## KCa2Mo2O8(OH)·H2O in Cm
r²SCAN results
hole self-trapping energy: 1.37 eV
self-trapped hole level depth: 2.97 eV
O-centered hole polaron level depth: 2.97 eV

## Ti3Al2Si4 in Amm2, orthorhombic
r²SCAN results
cell volume per atom: 15 Å³/atom

## Nb2W3Re3N12 in P-62m
PBEsol results
mass per unit volume: 11.13 g/cm3
ΔE vs. competing phases: -33 meV per atom
DOS(E_F): 0.28 per eV per atom

## Zr12N16H in P1, triclinic, non-spin-polarized
r²SCAN results
cell volume per atom: 11 Å³/atom

## C40 TiSi2, He interstitial (He(i))
r²SCAN results
E_bind (single He interstitial): -3.44 eV
ΔV_rel(He_i): 8.2 Å^3
Δμ_tot of the cell upon incorporation of a single He atom: 0.00 μ_B

## Rh5AgSn2 in P4/mmm, tetragonal
r²SCAN results
mass per unit volume: 11.47 g/cm3
ΔE vs. competing phases: 74 meV per atom
E_coh per atom: 4.79 eV atom⁻¹
DOS(E_F): 0.79 per eV per atom

## Ta3C2 in P-3m1, (10-13) surface
r²SCAN results
E_vac − E_F: 3.8 eV

## Y3TiO6 in Ia-3, cubic, neutral Ti vacancy (V(Ti))
r2SCAN+U results
net moment change per monovacancy (ΔM_vac): -4 μ_B

## NbAsO4 in P21/c, monoclinic
r2SCAN+D3 results
cell volume per atom: 13 Å³/atom

## TlIn3Ge4O14 in R-3m, rhombohedral
HSE06 results
calculated bandgap: 2.5 eV

## NiPtO3 in P21/c, monoclinic
r2SCAN+U results
largest atomic magnetic moment: 1.65 μ_B
magnetic polarization J: 0.00 T
energy of the lowest non-ferromagnetic order relative to the ferromagnetic state: -1 meV per magnetic atom

## GeSiO4 in C2221, orthorhombic
PBEsol results
cell volume per atom: 15 Å³/atom

## Ni3In2Sb in P6/mmm, hexagonal
r²SCAN results
mass per unit volume: 8.57 g/cm3
ΔE vs. competing phases: 76 meV per atom
E_coh per atom: 3.72 eV atom⁻¹
DOS(E_F): 0.67 per eV per atom

## Zr5InBi3 in P63/mcm, (11-20) surface
r²SCAN results
E_vac − E_F: 3.7 eV

## Cs4BaCaH8 in P4/nmm
r²SCAN results
magnetic moment: 0.0 μ_B/atom

## Cd3Te2Br2 in P-4m2
r2SCAN+rVV10 results
B_0: 25 GPa